Computed values

compound; system; method; remark; O-O bond length [Å]; highest harmonic wavenumber of the defect's atoms, with the host held [cm-1]; mean Bader charge of that O [e]
+2 charged peroxide defect (self-trapped holes) in amorphous InGaZnO4 with a low density of 4.75 g cm⁻³; charge +2, as a peroxide ion, with O bonded to Zn at 1.99 Å, Zn at 2.04 Å, and O bonded to Zn at 2.07 Å, In at 2.13 Å; r2SCAN meta-GGA; "a learned potential made the glass; the holes would rather be in the valence band"; 1.485; 857; -0.68
interstitial O2 in amorphous InGaZnO_x (In:Ga:Zn = 2:1:2); charge -2, as a peroxide ion, with O bonded to Zn at 1.98 Å, In at 2.34 Å, and O bonded to Ga at 1.90 Å, In at 2.31 Å; r2SCAN meta-GGA; a learned potential made the glass; 1.498; 840; -0.73